Computed values

Al2Cu2PtIrTa2 (P-4m2) by HISS → calculated E<sub>g</sub> 0.00 eV
AlInN<sub>2</sub> (I-42d), uniaxial ε_[001] = -1.5%, ε<sub>⊥</sub> = 0 by HSE06 hybrid DFT → calculated E<sub>g</sub> 2.60 eV; vs measured: Al0.5In0.5N (alloy, wurtzite, P63mc): optical gap 2.56 eV (film, sputtered on sapphire, degenerate n-type 10^20-10^21 cm-3, Burstein-Moss shifted)
BiLaCs<sub>2</sub>Te<sub>4</sub> (P2/m) by HSE06 hybrid DFT → calculated E<sub>g</sub> 2.09 eV
PtRuW<sub>2</sub> (P4/mmm) by HSE06 hybrid DFT → calculated E<sub>g</sub> 0.00 eV
ZnPd<sub>3</sub> (Pm-3m) by HSE12 → calculated E<sub>g</sub> 0.00 eV
Cs2KRuH6 (Fm-3m) by HSE06 hybrid DFT (remark: doubtful: the run may have ended in a false, metastable or unconverged electronic or spin state) → calculated E<sub>g</sub> 0.00 eV
ZnCd<sub>2</sub>CaTe<sub>4</sub> (R3m) by r2SCAN meta-GGA → calculated E<sub>g</sub> 1.30 eV
BiCa<sub>4</sub>Te<sub>2</sub>Cl (I4/mmm) by BLYP → calculated E<sub>g</sub> 1.19 eV
orthorhombic SiS<sub>2</sub>, -1% uniaxial deformation along [100] by DD-RSH-CAM → calculated E<sub>g</sub> 5.01 eV
GaNbO4 (I-4m2), on the lattice of AlNbO4 by HSE06 hybrid DFT → calculated E<sub>g</sub> 3.13 eV
MoSTe (R3m), +1% (0001) biaxial strain by vdW-DF-C09 → calculated E<sub>g</sub> 0.41 eV
GaInSSe (P6<sub>3</sub>mc) by HISS → calculated E<sub>g</sub> 2.01 eV